HSE06 ΔSCF on r2SCAN geometries run on sapphire (Al₂O₃), C–Ga defect pair (C_{O}–Ga_{Al}), charge +2, atom: Al with 5 O at 1.78 to 2.02 Å and 1 C at 2.05 Å, 2.0 Å from the defect (remark: such values missed their lab check, which had only other elements) finished: change in aluminum 2p binding energy from its perfect-crystal value = 0.81 eV
r2SCAN ΔSCF on HSE06 geometries run on Al2O3 on As-terminated In0.5Ga0.5As(001), Al atom (bonded to 1 F at 1.78 Å and 4 O at 1.79 to 2.04 Å; bonded to the added F; 2.8 Å into the amorphous Al2O3 from the interface) at a regular As-As bond with added F (charge -1; 0.2 Å into the In0.5Ga0.5As from the interface) in a stack (remark: atoms' shifts narrowly missed their lab check; one small model of the interface; the alloy is an ordered stand-in; the passivant doesn't stay bonded at the defect; the frozen core made Al's shifts 12% off in test molecules) finished: ΔEB(Al 2p) relative to the same atom in the defect-free system = -0.41 eV
HSE06 ΔSCF run on a-ZrO₂ on a-Al₂O₃, Al atom (bonded to 3 O at 1.81 to 1.82 Å and 1 Zr at 2.89 Å; 1.6 Å from the defect's centre; 1.2 Å into the amorphous Al2O3 from the interface) at an O vacancy (charge 0; 0.5 Å into the amorphous Al2O3 from the interface) in a stack (remark: atoms' shifts narrowly missed their lab check; one small model of the interface; the frozen core made Al's shifts 12% off in test molecules) finished: Al 2p core-level shift with respect to the mean binding energy in the interior of a-Al₂O₃ without the defect = -1.50 eV
r2SCAN ΔSCF on HSE06 geometries run on a-Al₂O₃ on a-InGaZn₄O₇, Al atom (bonded to 3 O at 1.76 to 1.78 Å and 1 N at 1.89 Å; bonded to the added N; 5.2 Å into the amorphous Al2O3 from the interface) at an O vacancy with added N (charge +1; 5.3 Å into the amorphous Al2O3 from the interface) in a stack (remark: atoms' shifts narrowly missed their lab check; one small model of the interface; the frozen core made Al's shifts 12% off in test molecules) finished: Al 2p core-level shift with respect to the mean binding energy in the interior of a-Al₂O₃ without the defect = 0.30 eV
r2SCAN ΔSCF run on AlAs, vacancy–H defect pair (Va_{As}–Hᵢ), charge +2, atom: Al with 1 H at 1.66 Å and 3 As at 2.46 to 2.47 Å, 1.7 Å from the defect (remark: such values missed their lab check, which had only other elements; one k-point can split like atoms by about 0.3 eV) finished: change in aluminum 2p binding energy from its perfect-crystal value = 0.47 eV, Al 2p initial-state CLS vs. defect-free bulk = 0.35 eV, ΔEB(Al 2p) due to final-state effects (vs. the pristine host) = 0.12 eV
PBEsol ΔSCF on HSE06 geometries run on a-HfO₂ on a-Al₂O₃, Al atom (bonded to 5 O at 1.71 to 2.08 Å; 3.2 Å from the defect's centre; 0.8 Å into the amorphous Al2O3 from the interface) at an O vacancy (charge +2; 0.1 Å into the amorphous Al2O3 from the interface) in a stack (remark: atoms' shifts narrowly missed their lab check; one small model of the interface; includes a wider rearrangement of the stack; atoms move off their sites; a lower structure may be missing; the frozen core made Al's shifts 12% off in test molecules) finished: ΔEB(Al 2p) relative to the same atom in the defect-free system = 0.23 eV, Al 2p binding-energy shift excluding final-state screening, vs. the same atom with no defect = 0.23 eV, Al 2p ΔBE, final-state part (with defect minus without, same atom) = 0.00 eV
HSE06 ΔSCF on r2SCAN geometries run on AlN, Hf–O defect pair (Hf_{Al}–O_{N}), charge 0, atom: Al with 1 O at 1.79 Å and 3 N at 1.86 to 1.89 Å, 1.8 Å from the defect (remark: such values missed their lab check, which had only other elements) finished: change in aluminum 2p binding energy from its perfect-crystal value = 0.30 eV
PBEsol ΔSCF on HSE06 geometries run on a-Al₂O₃ on a-InGaZnO₄, Al atom (bonded to 4 O at 1.78 to 1.86 Å and 1 Cl at 2.49 Å; bonded to the added Cl; at the interface) at an O vacancy with added 2 Cl (charge +2; 1.2 Å into the amorphous InGaZnO4 from the interface) in a stack (remark: atoms' shifts narrowly missed their lab check; one small model of the interface; includes a wider rearrangement of the stack; the frozen core made Al's shifts 12% off in test molecules) finished: Al 2p core-level shift with respect to the mean binding energy in the interior of a-Al₂O₃ without the defect = 0.69 eV, ΔE_init(Al 2p) relative to the mean binding energy inside defect-free a-Al₂O₃ = 0.91 eV, Al 2p CLS, screening part (ref. mean line inside defect-free a-Al₂O₃) = -0.22 eV
HSE06 ΔSCF run on Al₂O₃/Si(001) interface, Al atom (bonded to 4 O at 1.75 to 1.79 Å; 3.2 Å from the defect's centre; 1.7 Å into the amorphous Al2O3 from the interface) at a Si dangling bond (backed by two Si and one O) with P in place of the Si (charge -1; spin moment 1 μB; 0.8 Å into the Si from the interface) in a stack (remark: atoms' shifts narrowly missed their lab check; one small model of the interface; the mean of any spin-split line; includes a wider rearrangement of the stack; the frozen core made Al's shifts 12% off in test molecules) finished: Al 2p core-level shift with respect to the mean binding energy in the interior of a-Al₂O₃ without the defect = -1.36 eV
r2SCAN ΔSCF on HSE06 geometries run on pseudomorphic Al₀.₂₅Ga₀.₇₅N/GaN(0001), Al atom (bonded to 3 N at 1.85 to 1.86 Å; 2.0 Å from the defect's centre; 3.5 Å into the Al0.25Ga0.75N from the interface at the N face (000-1) of GaN) at an N vacancy (charge +1; 4.1 Å into the Al0.25Ga0.75N from the interface at the N face (000-1) of GaN) in a stack (remark: atoms' shifts narrowly missed their lab check; one small model of the interface; the alloy is an ordered stand-in; the frozen core made Al's shifts 12% off in test molecules) finished: ΔEB(Al 2p) relative to the same atom in the defect-free system = 0.73 eV